First-principles data

clean TiN (100) facet, reaction [C2H6N]* + MoCp2H2 → H* + [C2H6N]MoH(C5H5)2 (MoCp2H2 = bis(cyclopentadienyl)dihydridomolybdenum) at a full inhibitor layer of bis(dimethylamino)dimethylsilane (bound by SiMe2(NMe2)2 → SiC4H12N* + C2H6N*; 1.1 per nm²), cell footprint 1.78 nm²
functional: r²SCAN+rVV10
remark: not checked against measurements; from a constrained structure, not a true saddle; the true top may be higher
transition-state energy (relative to the separated reactants): 2.14 eV

amorphous HfO₂ with 6.7×10¹⁴ OH/cm², reaction O-H* + HfCp(NMe2)3 → O-Hf(C5H5)(NMe2)2* + HNMe2 (HfCp(NMe2)3 = (cyclopentadienyl)tris(dimethylamido)hafnium) at a full inhibitor layer of methanethiol (bound by MeSH + OH* → CH3S* + H2O; 3.3 per nm²), less one molecule per cell,, cell footprint 1.19 nm²
functional: rev-vdW-DF2//r²SCAN+rVV10
remark: not checked against measurements; one patch of a glass that a learned potential made
transition-state energy (relative to the separated reactants): -0.65 eV
activation barrier (from the adsorbed state): 0.39 eV
shift of the transition-state energy by the inhibitor (inhibited less uninhibited surface, each at its best site): 0.76 eV
reaction energy (from the separated reactants to the separated products): -0.88 eV

amorphous SiO₂ with 4.1×10¹⁴ OH/cm², reaction [C4H10O2Si]H* + HfCp(NMe2)3 → [C4H10O2Si]Hf(C5H5)(NMe2)2* + HNMe2 (HfCp(NMe2)3 = (cyclopentadienyl)tris(dimethylamido)hafnium) at a full inhibitor layer of butyltrihydroxysilane (bound by Si(nBu)(OH)3 + H* → SiC4H11O2* + H2O; 2.8 per nm²), less one molecule per cell,, cell footprint 1.45 nm²
functional: rev-vdW-DF2//r²SCAN+rVV10
remark: not checked against measurements; one patch of a glass that a learned potential made; the slab has a lower form
transition-state energy (relative to the separated reactants): -0.89 eV
reaction energy (from the separated reactants to the adsorbed products): -1.80 eV
reaction energy (from the separated reactants to the separated products): -1.28 eV

clean (110) surface of tungsten, reaction Ta(NtBu)(NMe2)3 → C10H26N4Ta* + H* (by C-H scission; Ta(NtBu)(NMe2)3 = (tert-butylimido)tris(dimethylamido)tantalum) at a full inhibitor layer of butanethiol (bound by BuSH → C4H9* + S* + ½ H2; 2.7 per nm²), cell footprint 1.48 nm²
functional: optB88-vdW//r²SCAN+rVV10
remark: not checked against measurements
transition-state energy (relative to the separated reactants): -0.01 eV
activation barrier (from the adsorbed state): 1.15 eV
shift of the transition-state energy by the inhibitor (inhibited less uninhibited surface, each at its best site): 3.25 eV
reaction energy (from the separated reactants to the adsorbed products): -0.42 eV

pristine C54-TiSi₂(001), reaction HfCl4 → HfCl3* + Cl* at a full inhibitor layer of trimethoxy(propyl)silane (bound by Si(nPr)(OMe)3 → SiC5H13O2* + CH3O*; 1.3 per nm²), cell footprint 1.57 nm²
functional: optB88-vdW//r²SCAN+rVV10
remark: not checked against measurements; from a constrained structure, not a true saddle; the inhibitors move aside, over an unknown barrier; the slab has a lower form
transition-state energy (relative to the separated reactants): -2.61 eV
shift of the transition-state energy by the inhibitor (inhibited less uninhibited surface, each at its best site): 0.61 eV

clean (0001) surface of ruthenium, reaction HfCl4 → HfCl3* + Cl* at a full inhibitor layer of pivalic acid (bound by tBuCOOH → C5H9O2* + ½ H2; 3.8 per nm²), cell footprint 1.57 nm²
functional: optB88-vdW//r²SCAN+rVV10
remark: not checked against measurements; the top may be a constrained point on the way into the layer
transition-state energy (relative to the separated reactants): -0.31 eV
shift of the transition-state energy by the inhibitor (inhibited less uninhibited surface, each at its best site): 1.93 eV

NH₂/NH-terminated amorphous Si₃N₄ (4.3 NH₂/nm², 4.3 NH/nm²), reaction N-H* + Hf(NO3)4 → N-Hf(NO3)3* + HNO3 at a full inhibitor layer of acetylacetone (enol) (bound by Hacac + NH2* → C5H7O2* + NH3; 3.4 per nm²), less one molecule per cell,, cell footprint 1.16 nm²
functional: rev-vdW-DF2//r²SCAN+rVV10
remark: not checked against measurements; from a constrained structure, not a true saddle; its edge-sharing tetrahedra may be unusually reactive; one patch of a glass that a learned potential made; the slab has a lower form; the true top may be higher
transition-state energy (relative to the separated reactants): 1.31 eV
activation barrier (from the adsorbed state): 2.82 eV
shift of the transition-state energy by the inhibitor (inhibited less uninhibited surface, each at its best site): 1.88 eV

amorphous WO₃ with an OH density of 4.1 nm⁻², as a model of native W oxide, reaction O-H* + HfCl4 → O-HfCl3* + HCl at a full inhibitor layer of acetic acid (bound by AcOH + OH* → C2H3O2* + H2O; 3.4 per nm²), cell footprint 1.46 nm²
functional: r²SCAN+rVV10
remark: not checked against measurements; from a constrained structure, not a true saddle; one patch of a glass that a learned potential made
transition-state energy (relative to the separated reactants): 0.24 eV
activation barrier (from the adsorbed state): 1.68 eV
shift of the transition-state energy by the inhibitor (inhibited less uninhibited surface, each at its best site): 1.06 eV